{"compound": "heazlewoodite (Ni3S2)", "system": "biaxial ε∥ = +3.6%, (11-20) plane", "method": "DFT (PBEsol)", "D(E) averaged from about 0.2 eV below to about 0.2 eV above EF [states/eV per atom]": 0.468}
{"compound": "PtAlPb", "space_group": "Imma", "method": "DFT (PBE)", "D(E) averaged from about 0.2 eV below to about 0.2 eV above EF [states/eV per atom]": 0.251}